crystal & theory & remark & Ea relative to separately adsorbed reactants [eV] \\
\hline
the reaction CH2CCH2* + O* → CH2CCH* + OH* on Mo(111) & optB88-vdW//rev-vdW-DF2 & the same calculation in rev-vdW-DF2 missed its lab check & 1.07 \\
formation of cyclo[C(CH2CH2)CHCHCHCH]* and OH* from adsorbed ethylcyclopentadienyl and O* on Ru(10-11) & optB88-vdW//rev-vdW-DF2 & the same calculation in rev-vdW-DF2 missed its lab check & 1.53 \\
the reaction Ir(CH2CHCH2)(CO)3* + O* → Ir(CH2CHCH2)(CO)2* + CO2* on Ir(211) & rev-vdW-DF2 & this method missed its lab check; a lower path, on which other bonds change too, may exist; the barrier may be far too high, as the path may not begin at the reactant's lowest pose; only an estimate, as no saddle converged & 1.76 \\
elementary step CH2CHCH2O* + O* → CH2CHCHO* + OH* on Rh(111) & r²SCAN+rVV10//rev-vdW-DF2 & the same calculation in rev-vdW-DF2 missed its lab check; the slab's lower magnetic state isn't used & 1.22 \\
the reaction Al(CH3CH(CH2)CH3)3Cl* + Rh(CO)2* → Al(CH3CH(CH2)CH3)2Cl* + Rh(CH3CH(CH2)CH3)(CO)2* on Al/Rh-terminated RhAl(110) & rev-vdW-DF2 & this method missed its lab check & 0.60 \\
reaction MoI4* + SiCl3* → MoI3* + SiCl3I* on the Si-terminated tetragonal MoSi2(112) surface & r²SCAN+rVV10//rev-vdW-DF2 & the same calculation in rev-vdW-DF2 missed its lab check; the surface itself rearranges; only an estimate, as no saddle converged & 1.19 \\